First-principles data

crystal; space group; system; method; remark; result
vacuum-separated HfO2 (111) slab containing 5 cation layers and constructed from the monoclinic structure (space group P21/c); -; with 6 H2O taken up on each face per 49 Å² cell; r2SCAN+rVV10; "not checked against measurements; some molecules are loosely bound and turn easily; sensitive to the arrangement of H; the k-mesh can miss a band edge"; "ionisation energy (mean of both faces) 6.03 eV; electron affinity (mean of both faces) 1.29 eV; theoretical band gap (counting any surface states) 4.7 eV"
amorphous SiO2 with 4.1 OH per nm²; -; reaction O-H* + SiH2I2 → O-SiHI2* + H2 (first ligand exchange), 1.45 nm² cell; RPBE//r2SCAN+rVV10; "r2SCAN+rVV10 missed its lab check on barriers; a lower path may exist; one patch of a glass that a learned potential made"; "activation barrier (from the adsorbed state) 1.40 eV; transition-state energy (relative to the separated reactants) 1.60 eV; reverse barrier (from the adsorbed products) 2.03 eV; overall barrier (largest rise from any state to a later one, desorption included) 1.60 eV"
W(110) with subsurface interstitial F; -; 1.8 F atoms/nm², most stable site up to 2.15 Å deep; rev-vdW-DF2; this method missed its lab check on pure metals; "absorption energy (F taken from gaseous HF minus ½ H2, negative if exothermic) 4.58 eV; energy relative to F on the surface 5.81 eV"
clean cobalt (0001) surface; -; acetic acid adsorbed, 0.84 nm² cell; r2SCAN+rVV10; -; "change in the cell's dipole moment on adsorption (positive if its positive end points outward) 0.56 e Å; change in work function on adsorption -1.19 eV; zero-point correction to the adsorption energy 0.00 eV; harmonic entropy of adsorption (250 °C, 1 bar) -158 J/(mol K)"
regular O site near the interface between amorphous In2O3 and amorphous HfO2 on top of it; -; 2.0 Å into the amorphous HfO2 from interface 1, total charge +1, reaction: O-H → H on another O, sought towards the channel's middle; HSE; "one path at one site in one model; an end point may not be fully relaxed; not checked against measurements"; "forward barrier 0.31 eV; reverse barrier 1.46 eV; reaction energy (final less initial state) -1.15 eV"
H-saturated Si(100)-2×1 (two H per dimer, one on each Si); -; "band of the skeletal bend at Si bonded to C, two O and Si (mixed with the skeletal bend at Si bonded to four Si; the higher in wavenumber of 2 such; one mode per cell) at the reacting site after the step Si-H* + Si(nPr)(OMe)3 → Si-Si(nPr)(OMe)2* + MeOH, 1.2 nm² cell"; r2SCAN+rVV10; the product may have lower forms; share of the named motion in the band 45 %
gaseous Co(CO)(NO)(NCMe)⁺; -; doublet, cation of: (acetonitrile)(carbonyl)(nitrosyl)cobalt; ωB97X-D3(BJ); -; "Co-C distance (center to ligand) 1.942 Å; shortest Co-N distance (center to ligand) 1.770 Å; longest Co-N distance (center to ligand) 1.984 Å; smallest C-Co-N angle 103 degrees; largest C-Co-N angle 119 degrees; N-Co-N angle 137 degrees"
MoO2Cl2 adsorbate on the mixed molybdenum/nitrogen termination of beta-Mo2N(001); -; -; detailed balance with unit sticking on r2SCAN+rVV10//rev-vdW-DF2; the same calculation in rev-vdW-DF2 missed its lab check on binding energies; "log10 of the desorption rate constant in s⁻¹ (200 °C) -44.6; log10 of the desorption rate constant in s⁻¹ (300 °C) -33.5; log10 of the desorption rate constant in s⁻¹ (400 °C) -25.8"
amorphous InGaZnO4 (a-InGaZnO4); -; "In atom (neighbours O at 2.09, 2.14 and 2.17 Å; H at 2.25 Å; nearest metal Zn at 2.79 Å; 1.63 Å from the defect) with the most spin in its sphere at an O vacancy holding one H (charge 0; as H on metal; the missing O was bonded to 1 In and 3 Zn; nearest metals In at 1.6 Å, Zn at 2.2 Å, Zn at 2.3 Å, Zn at 3.0 Å and In at 3.2 Å)"; HSE06 on r2SCAN geometries; "a learned potential made the glass; it may ionize in a larger cell; this form is never the stable one in HSE06"; "net s spin on the atom (in its PAW sphere) 0.157 electrons; net p spin on the atom (in its PAW sphere) 0.062 electrons; net d spin on the atom (in its PAW sphere) 0.006 electrons"
one layer of GaTe, isostructural with monolayer GaSe, placed on one polar layer of α-In2Se3; -; 1×1 on 1×1 cells, the polar layer strained to fit, the polar layer's dipole towards GaSe-type GaTe, which lies on its fourfold side; rev-vdW-DF2 with spin-orbit coupling; not checked against measurements; "valence band maximum relative to the vacuum above (at Γ) -5.202 eV; share of the valence band maximum on layer 1 from the bottom 100 %; share of the valence band maximum on layer 2 from the bottom 0.00 %; conduction band minimum relative to the vacuum above (at Γ) -4.391 eV; share of the conduction band minimum on layer 1 from the bottom 59 %; share of the conduction band minimum on layer 2 from the bottom 41 %"
Ca/Si co-doped zinc-blende GaN (4.17% Ca and 4.17% Si, as fractions of cation sites); -; stress-free, one quasi-random Ga44Ca2Si2N48 cell; HSE06 on r2SCAN+rVV10 geometries; this method missed its lab check; theoretical band gap (counting any defect levels) 2.6 eV
C; Fd-3m; in shear on (111) along [11-2], other stresses relaxed; r²SCAN; -; "volume change (at 21% shear strain) 1.1 %; volume change (at 24.5% shear strain) 1.4 %; volume change (at 28% shear strain) 1.7 %; volume change (at 31.5% shear strain) 2.2 %; volume change (at 33.2% shear strain) 2.5 %"
amorphous multicomponent oxide with In, Ga and Zn cations in a mole ratio of 2:1:3; -; "O atom (bonded to 1 In, 1 Ga and 2 Zn; 3.76 Å from the defect) at interstitial H (charge -1; as a hydroxyl; nearest metals Zn at 2.4 Å, Zn at 2.6 Å, In at 2.7 Å, In at 2.7 Å and Zn at 2.8 Å)"; HSE06 on r2SCAN geometries; "such values missed their lab check; a learned potential made the glass; it may ionize in a larger cell; metals trap two of the electrons, and in HSE06 such forms are almost never as stable as charge +1; includes a lasting rearrangement of the glass"; quadrupole coupling C_Q of ¹⁷O -2.63 MHz
θ-Al2O3; C2/m; oxygen–aluminum divacancy (Vac_O–Vac_Al), charge -2, spin 1/2, on the Al site with 4 O at a mean 1.77 Å and the O site with 3 Al at a mean 1.83 Å, about Cs symmetry, nucleus: O with 4 Al at 1.81 to 2.02 Å, 1.99 Å from the atom with the most spin; r2SCAN on HSE06 geometries; in a test radical the isotropic part was over 25% off the all-electron value; "isotropic ¹⁷O hyperfine coupling a -94.5 MHz; axial ¹⁷O hyperfine coupling b (A∥ = a + 2b) -8.29 MHz"
hafnium zirconium oxide (HfZrO4); Pc; oxygen–hafnium divacancy (Vac_O–Vac_Hf), polar orthorhombic phase, Hf and Zr in alternate (001) planes, charge -1, spin 1/2, on the O site with 2 Hf and 1 Zr at a mean 2.11 Å, about C1 symmetry, nucleus: O with 2 Zr at 2.04 to 2.15 Å and 1 Hf at 2.07 Å, 2.72 Å from the atom with the most spin; HSE; this charge is never the stable one; net p spin on the atom (in its PAW sphere) 0.013 electrons
gaseous SiF(OMe); -; name: fluoro(methoxo)silicon; PBE0-D3(BJ)//ωB97X-D3(BJ); not checked against measurements; "vertical ionization energy 10.02 eV; adiabatic ionization energy 9.38 eV"
anatase cell of 8 TiO2 units with 4 Ga and 4 Sb occupying Ti positions; -; lowest arrangement found, stress-free; DFT-LDA; "the same calculation in r2SCAN+rVV10 missed its lab check; these methods wrongly put other TiO2 phases below rutile"; energy relative to the rutile phase 242.1 meV per formula unit
amorphous In2O3 (a-In2O3); -; "O atom (bonded to 4 In; 2.86 Å from the defect) at interstitial H (charge -1; as a hydroxyl; nearest metals In at 2.4 Å, In at 2.5 Å, In at 2.6 Å, In at 2.8 Å and In at 3.1 Å)"; LAK on r2SCAN geometries; "such values missed their lab check; a learned potential made the glass; the structure isn't a minimum in HSE06; metals trap two of the electrons, and in HSE06 such forms are almost never as stable as charge +1; includes a lasting rearrangement of the glass"; quadrupole coupling C_Q of ¹⁷O 1.80 MHz
the gas-phase reaction BMe2(NHEt) → BMe2(NH2) + C2H4; -; -; transition-state theory on r2SCAN-D4//PBE0-D3(BJ); not checked against measurements; "log10 of the high-pressure rate constant in s⁻¹ (200 °C) -24.6; log10 of the high-pressure rate constant in s⁻¹ (300 °C) -17.9; log10 of the high-pressure rate constant in s⁻¹ (400 °C) -13.2"
ionizing collision of an electron with a free POBr2 molecule producing POBr + Br⁺ + 2e; -; -; PBE0-D3(BJ)//ωB97X-D3(BJ); not checked against measurements; thermochemical threshold energy at 0 K 13.08 eV
interstitial oxygen in amorphous gallium zinc oxide (Ga:Zn = 2:1); -; at a site where it rests at charge 0 as a peroxide ion, with O bonded to Zn at 1.94 Å, Ga at 2.20 Å, and O bonded to Ga at 1.90 Å, Zn at 2.00 Å, Fermi level at the conduction band minimum, against ½O2; HSE; "a learned potential made the glass; not checked against measurements, and a related check on crystals missed; a single hole may be bound too weakly; one site in one model"; formation energy (charge -1) 0.25 eV
an O vacancy holding one H in amorphous In-Ga-Zn oxide (In:Ga:Zn = 1:3:6); -; charge 0, with H bonded to Zn at 1.63 Å, Zn at 1.70 Å, and 2.79 Å from the nearest O; r²SCAN; a learned potential made the glass; Bader charge of H -0.42 e
ionizing collision of an electron with a free SiH2I molecule producing SiH2 + I⁺ + 2e; -; -; B2GP-PLYP-D3(BJ)//ωB97X-D3(BJ); not checked against measurements; thermochemical threshold energy at 0 K 12.61 eV
4H-SiC; -; palladium at the silicon position, on the hexagonal site of Si, net spin 1 μB at charge +1 and 2 μB at charge 0; HSE; such energies were too low in their lab check; "vertical emission energy if radiative (electron capture at charge +1) 1.91 eV; vertical photoionization energy (electron release from charge 0) 2.47 eV; vertical emission energy if radiative (hole capture at charge 0) 0.67 eV; vertical photoionization energy (hole release from charge +1) 1.23 eV"
Ir-Al compound IrAl; Pm-3m; freestanding 0.21-nm-thick (110)-oriented thin film, 1 atomic layer, 300 K, current along [1-10]; PBEsol on rescaled r2SCAN geometries; not checked against measurements; "ballistic conductance per width 4.04 G₀/nm; ballistic conductance per cross-sectional area 1.48 ×10¹⁵ S/m²; ratio to the bulk's ballistic conductance per area 4.61; ratio to the bulk's conductivity (at the same constant relaxation time) 5.18; share of the ballistic conductance in the majority spin channel 49 %"
HfSiO4; I41/amd; vacancy–nitrogen defect pair (Vac_O–N_O), charge -1, atom: Hf with 1 N at 2.11 Å and 6 O at 2.14 to 2.29 Å, 2.1 Å from the defect; HSE06 ΔSCF on r2SCAN geometries; "such values missed their lab check, which had only other elements; the frozen core may make Hf's shifts 10 to 20% too large"; core-level Hf 4f binding-energy shift (relative to the perfect crystal) -0.98 eV
Au; Fm-3m; Pt on Au's site at the intrinsic stacking fault on (111), relative to its site in the bulk; PBEsol on rescaled r2SCAN geometries (VASP); not checked against measurements; "site energy (1.2 Å from the fault's middle, in hexagonal stacking) 0.062 eV; site energy (3.6 Å from the fault's middle, in cubic stacking) 0.028 eV; site energy (6.0 Å from the fault's middle, in cubic stacking) 0.007 eV"
antipolar o-ZrO2 (Pbca) with Si substituted at 6.25% of the cation sites; -; clamped to the polar phase's (111) plane at +2% biaxial strain, in its own lowest orientation, one quasi-random Zr30Si2O64 cell; DFT-LDA; not checked against measurements; energy relative to the monoclinic film 37.2 meV per formula unit
gas-phase reaction Ru(C6H6)(chd) → Ru(chd) + C6H6; -; chd: 1,3-cyclohexadiene; a collision-limit estimate on ωB97M-V//PBE0-D3(BJ); "not checked against measurements; unsure, as CCSD(T) disagrees"; "log10 of an upper bound on the high-pressure rate constant in s⁻¹ (200 °C) -14.0; log10 of an upper bound on the high-pressure rate constant in s⁻¹ (300 °C) -8.3; log10 of an upper bound on the high-pressure rate constant in s⁻¹ (400 °C) -4.3"
single gas-phase pair of neutral B and Lu atoms; -; lowest electronic state found, head-on collision, by centre-of-mass energy; scalar-relativistic ωB97M-V; not checked against measurements; "distance of closest approach (at 1 eV) 1.691 Å; distance of closest approach (at 3 eV) 1.538 Å; distance of closest approach (at 10 eV) 1.283 Å; distance of closest approach (at 30 eV) 1.052 Å; distance of closest approach (at 100 eV) 0.817 Å; distance of closest approach (at 300 eV) 0.606 Å"
amorphous multicomponent oxide with In, Ga and Zn cations in a mole ratio of 2:1:2; -; O atom (bonded to 2 In and 1 Ga at 1.82 to 2.11 Å), defect-free, quenched sample 2; HSE06 on r2SCAN geometries; "such values missed their lab check; a learned potential made the glass"; quadrupole coupling C_Q of ¹⁷O 5.24 MHz
bare Mo(110); -; "reaction HfCl4 → HfCl3* + Cl* at a full inhibitor layer of (dimethylamino)trimethylsilane (bound by SiMe3(NMe2) → SiC5H14N* + ½ H2; 2.0 per nm²), less one molecule per cell,, 1.54 nm² cell, gas at 10 Pa"; transition-state theory on optB88-vdW//r2SCAN+rVV10; "not checked against measurements; with estimated vibrations"; "Arrhenius activation energy of the reaction from the adsorbed state (250 °C) 0.17 eV; log10 of the rate constant of the reaction from the adsorbed state in s⁻¹ (250 °C) 11.5; log10 of the reverse rate constant in s⁻¹ (250 °C) 12.0; log10 of the forward rate per site in s⁻¹, ignoring the reverse reaction (250 °C) 4.1"